Calculated properties

formula  functional  valence offset (film less substrate) [eV]  conduction offset (film less substrate) [eV]
Cmc21 Si2N2O(010) on P41212 TeO2(101)  r²SCAN+rVV10 with HSE06 band edges  -0.81  1.72